Simulation summary

La5Zn5Ga2 [C2/m, #12] / r2SCAN / mean atoms-in-molecules (AIM) charge on La 1.24 e / mean atoms-in-molecules (AIM) charge on Zn -0.84 e / mean atoms-in-molecules (AIM) charge on Ga -0.99 e
Sr2RhPd3Bi4 [P-4m2, #115] / r2SCAN+rVV10 / CIELAB lightness 70 / colour parameter a* 14 / CIELAB b* 5 / chroma in the CIE L*a*b* colour space 15
Mn2Ta2O7 [C2/m, #12] / r2SCAN+U / magnitude of the spin contribution to the manganese magnetic moment in the presence of SOC 4.18 μB
Ti3PoCl7 [P3m1, #156] / r2SCAN+U+rVV10 / volume per atom 26 Å³/atom
beta-C2H2CaO4 / r2SCAN+rVV10 / enthalpy of formation -1.6 eV atom⁻¹
Li2AgPuBr8 [P-1, #2] / r2SCAN+U / nearest-neighbour bond length d(Li–Br) 2.59 Å / nearest-neighbour bond length d(Ag–Br) 2.62 Å / nearest-neighbour bond length d(Pu–Br) 2.75 Å
Rh2InSi [P4/mmm, #123] / r2SCAN / nearest-neighbour bond length d(Rh–Si) 2.49 Å / In–In nearest-neighbor distance 2.89 Å
C15H12BF4N3O [P-1, #2] / r2SCAN+rVV10 / m*_DOS (electrons) 6.8 m_e / conduction-band effective DOS at 300 K 4.5e+20 per cm³ / energy separation to the next conduction band 0.04 eV / hole effective mass mp* 12 m_e / hole DOS effective mass 8.6 m_e / NV (300 K) 6.3e+20 per cm³
Sc3HfRh2 [Pmc21, #26] / r2SCAN / computed bandgap energy 0.0 eV
Ba3Ga2Pb2 [Immm] / r2SCAN / optical reflectivity R at 450 nm 44 % / optical reflectivity R at 550 nm 50 % / optical reflectivity R at 633 nm 49 % / optical reflectivity R at 650 nm 48 %
V9Te8 [P1, #1] / HSE06 / computed minimum vertical gap between the valence and conduction bands 0.86 eV / computed band-gap energy (incl. SOC) 0.81 eV
MgNi6Al3 [P21/m] / r2SCAN / nearest-neighbour bond length d(Ni–Al) 2.40 Å / Ni–Ni nearest-neighbor distance 2.43 Å / nearest-neighbour bond length d(Mg–Ni) 2.54 Å
Y2CuGa [P21/m, #11] / r2SCAN / C46 -0.6 GPa
α-PuSi2 / r2SCAN / mean atoms-in-molecules (AIM) charge on Pu 1.22 e / mean atoms-in-molecules (AIM) charge on Si -0.61 e
Ti2NiSb2 [P63/mmc, #194], 121Sb Mössbauer spectrum / r2SCAN / site-averaged isomer shift δIS (rel. to InSb) 2.02 mm/s
Mn3Ru3ZnP4 [P-6m2, #187] / r2SCAN / magnitude of e²qQ/h at the Ru site 82.0 MHz / position of the highest-frequency peak in the ruthenium NQR spectrum 21.8 MHz / electric field gradient Vzz at Zn 1.77 ×10²¹ V/m² / zinc electric field gradient (EFG) asymmetry parameter 0.00 / magnitude of e²qQ/h at the Zn site 5.22 MHz / position of the highest-frequency peak in the zinc NQR spectrum 1.57 MHz
Nb3SeBr6Cl [P3m1, #156] / r2SCAN+rVV10 / E(VB) − E(VB−1) 0.00 eV
Mg3PtAg2 [P4/mmm] / r2SCAN / CIELAB lightness 88 / colour parameter a* 3 / CIELAB b* -1 / chroma in the CIE L*a*b* colour space 3
CaSb2F12 [C2, #5] / HSE06 / computed minimum vertical gap between the valence and conduction bands 7.31 eV / computed band-gap energy (incl. SOC) 7.26 eV / computed minimum direct band gap with spin-orbit coupling 7.30 eV
TiPtBi [R-3m, #166] / r2SCAN+rVV10 / mean atoms-in-molecules (AIM) charge on Ti 1.57 e / mean atoms-in-molecules (AIM) charge on Pt -1.64 e / mean atoms-in-molecules (AIM) charge on Bi 0.07 e
Ti3CoAu [Cmcm, #63] / r2SCAN / nearest-neighbour bond length d(Ti–Co) 2.51 Å / Ti–Ti nearest-neighbor distance 2.77 Å / nearest-neighbour bond length d(Ti–Au) 2.86 Å
K2PtI6 [P4/mnc, #128] / r2SCAN shifted to the HSE06 gap with spin–orbit coupling / refractive index in the long-wavelength limit 2.60 / high-frequency dielectric constant ε∞ 6.78 / index of refraction at 589 nm 3.38 / long-wavelength refractive-index anisotropy 0.230 / refractive-index anisotropy at 589 nm 0.589 / direct optical absorption onset E_onset at 1 μm⁻¹ 1.31 eV
CaMn2(P2O7)2 [P1, #1] / r2SCAN+U / avg. Bader vol. (Ca) 13.0 Å^3 / avg. Bader vol. (Mn) 8.1 Å^3 / avg. Bader vol. (P) 2.8 Å^3 / avg. Bader vol. (O) 16.0 Å^3
ordered HfPdCuIn0.5Ga0.5 [P-4m2, #115] / r2SCAN / spectral extent of optical hyperbolicity 0.00 eV / mean ε2 over 800–2500 nm (interband only, no Drude term) 24